Simulation summary

We ran PBEsol on orthorhombic NbNi4 intermetallic in Imma and found that its volume is 11.7 Å3/atom.

When monoclinic CrFeCo2 intermetallic in C2/m is calculated with MEAM (force field), the volume is 11.4 Å3/atom.

We ran rVV10 on monoclinic Ba2I2S in C2/m and found that its volume is 42.3 Å3/atom.

We ran PBEsol on monoclinic Mg2Ir3Zn6 intermetallic in C2/m and found that its volume is 14.1 Å3/atom.